At the rev-vdW-DF2 level, (CH3)2NNH2 on EtCp-precovered Ru(0001) (1.9 EtCp/nm²) (1.59 nm² surface supercell) shows a shortest bond from adsorbate N to surface Ru of 2.19 Å, a longest C-N bond length within the adsorbate of 1.48 Å and a N-N bond length within the adsorbate of 1.48 Å.